First-principles data

r2SCAN meta-GGA predicts that Au in an interstitial position in 4H-silicon carbide (in the lowest-energy configuration along its migration path) (remark: a rival form or path lies close; not checked against measurements) has a ΔV_rel (q = +1, E_F = E_V) of 21.8 Å³ and an Ω_rel for q = +1 with E_F at the conduction-band minimum of 22.2 Å³.